Computed values

We ran PET-OMat-S (machine-learned potential) on a substitutional P impurity at the S site (P_S) (site 2 of 3) in ordered SnS1.75Se0.25 (#160) (1 out of 14) and found that its energy of substitution is 1.70 eV. When a (100) slab of B11 TiAg (4.3 Å slab) is calculated with RPBE, the density of electronic states g(E) within roughly 0.2 eV on either side of the Fermi level is 1.357 states/eV per atom. When the (001) surface of FeCoNi (P2/m) (6.1 Å film) is calculated with SevenNet-l3i5 (machine-learned potential), the surface energy per unit area is 1.88 J m⁻². We ran DFT-PBEsol on a (110) film of InN (about 8 Å thick, with Al for the outermost In) and found that its ⟨dNN⟩ is 2.111 Å, its vertical height h between the lowest and highest atoms is 6.314 Å and its distance from a substituted site to the nearest host atom in the film is 1.967 Å. When Ga substituting for Sn in SnSiGe2 (P-4m2) (1 in 8) is calculated with DFT (LDA), the computed energy gap between occupied and unoccupied states is 0.000 eV. When a 2D sheet of ordered GeS1.5Se0.5 is calculated with DFT-PBE, the unit-cell parameter a is 3.491 Å, the b is 6.036 Å and the vertical height h between the lowest and highest atoms is 2.940 Å. When a (100) slab of ordered Si0.5Ge0.5O2 (#4) (4.4 Å slab) is calculated with PET-OMat-S (machine-learned potential), the surface energy per unit area is 0.45 J m⁻². When a (010) slab of ordered In0.5Ga0.5As (#8) (6.3 Å slab) is calculated with DFT-PBE, the surface energy per unit area is 0.52 J m⁻².